Calculated properties

We ran r2SCAN on r2SCAN+rVV10 geometries on a surface Ge atom (bonded to 3 Ge, and to Cl of the adsorbate; 0.6 Å below the adsorbate-free surface's top heavy atom; one of 2 alike) beside the adsorbed product of the step TiCl4 → TiCl3* + Cl* on unpassivated germanium (100) in the p(2×2) tilted-dimer structure (θ = 0.78 nm⁻²) (remark: the product may have lower forms) and found that its Bader atomic charge q(Ge) in the electronic ground state is 0.44 e, its net Bader charge of the core-ionized germanium atom, core-hole charge included is 0.19 e and its max–min spread in initial-state Ge 3d5/2 chemical shifts among like atoms is 0.19 eV.